Calculated properties

We ran HSE06 ΔSCF on r2SCAN+rVV10 geometries on a surface Zr atom (bonded to 5 O, and to Cl of the adsorbate; 1.0 Å below the adsorbate-free surface's top heavy atom; one of 2 alike) beside the adsorbed product of the step SiCl3* → SiCl2* + Cl* (earlier: Si2Cl6 dissociates at its bond to SiCl3; SiCl3 = trichlorosilyl) on clean m-ZrO2(-111) (coverage 0.75 per nm²) (remark: its lab check passed, but had no case like this; its calibration, in a metal, may not carry over; the product may have lower forms; less sure for a transition metal in a compound) and found that its binding energy Eb of the zirconium 3d5/2 level with respect to the vacuum level of the surface without adsorbates (calibrated to one measured line) is 187.09 eV. We ran DFT (r2SCAN) on a Ga atom (bonded to 4 O; 3.99 Å from the defect) at an O vacancy with one H 2.8 Å away (charge -1; as H on metal; the missing O was bonded to 2 Ga and 2 Zn; the metals nearest to the vacant site are Ga at 1.5 Å, Ga at 1.6 Å, Zn at 2.5 Å, Zn at 2.8 Å and Ga at 3.6 Å) in low-density amorphous InGaZnO4 (5.24 g/cm³) (remark: not checked against measurements; a learned potential made the glass; metals trap two of the electrons, and in HSE06 such forms are almost never as stable as charge +1; without the cell's charged background, about 0.2 eV higher per unit of positive charge; with the core hole its sign may differ) and found that its initial-state ΔBE(Ga 1s) vs. the Ga mean in the defect-free film is -0.01 eV and its defect-induced initial-state shift in the Ga 1s binding energy of the same atom is -0.08 eV. When COOH(ads) on Ru(0001) at a preadsorbed p-cymene coverage of 0.6 nm⁻² (1.59 nm² cell, cymene: p-cymene) is calculated with optB88-vdW//rev-vdW-DF2 (remark: the same calculation in rev-vdW-DF2 missed its lab check on clean surfaces; the clean surface's cell may differ in width), the change in E_ads with respect to the pristine surface (positive = less strongly bound) is -0.14 eV. When antipolar orthorhombic (Pbca) HfO2 with La on 12.5% of the cation sites and compensating vacancies on 3.12% of the O sites, with the dopants filling adjacent cation planes in turn, normal to the polar phase's a axis (stress-free, Hf28La4O62 cell) is calculated with DFT-LDA (remark: not checked against measurements), the E − E_Pca2_1 is -18.3 meV per formula unit. When an isolated 0.67 nm thick (0001) slab of rhenium (space group P6_3/mmc) (3 atomic layers) is calculated with PBEsol + non-self-consistent spin-orbit coupling on rescaled r2SCAN geometries, the density of states at the Fermi level is 1.14 states/(eV atom). We ran r2SCAN+rVV10//rev-vdW-DF2 on an adlayer of Cp on Rh(100) (1.82 nm² cell) (remark: not checked against measurements; at best metastable in rev-vdW-DF2; a forced packing, past saturation) and found that its E_f per adsorbate at 4.4 nm⁻² (average, referenced to CH4(g) and H2(g)) is 5.08 eV. When P_Zr substitutional defect in amorphous ZrB2 (mean over sites) is calculated with DFT (r2SCAN) (remark: a learned potential made the glass), the net Bader charge of P is -0.69 e, the Bader volume of P is 17.6 Å3, the m_P is 0 μB and the shortest interatomic distance from P is 2.00 angstrom. We ran LC-ωPBE-D3(BJ)/SMD//B3LYP-D4 on the wet-etch step in which H3PO4 in water breaks the W-O bond of the WO3 cluster model WO2(OH)-OWO2OH (2 further explicit waters, etchant at 1 mol/L, a path on which the metal first binds the new group) (remark: this method missed its lab check; the metal has fewer neighbors than in many solids, so may react far more easily than its film; the metal may hold too few waters; ωB97M-V's barriers on metals are below measured ones; forms with a further bridge, which can be much lower, were left out) and found that its ΔG‡(25 °C, largest rise from reactants or any earlier minimum, incl. off-path) is 36.4 kJ mol⁻¹ and its log10(k_Eyring/s⁻¹) per bond at 25 °C with 1 mol/L etchant is 6.4.